{"compound": "Na2Hg2Te3", "space_group": "R-3m", "method": "optB86b-vdW", "energy cost of exfoliation per unit area (ΔE_exf) [meV/Å^2]": 25.3}
{"compound": "orthorhombic holmium oxide bromide", "space_group": "Pmmn, orthorhombic", "method": "r²SCAN+rVV10", "remark": "4f levels left out", "energy cost of exfoliation per unit area (ΔE_exf) [meV/Å^2]": 12.8, "IP of the freestanding monolayer [eV]": 7.85, "computed difference between the minimum direct gap and the fundamental band gap of the freestanding monolayer [eV]": 0.24, "computed ΔEg (free-standing 1L − bulk) [eV]": 0.10, "work function difference ΔΦ between the two faces of a free-standing layer [eV]": 0.00}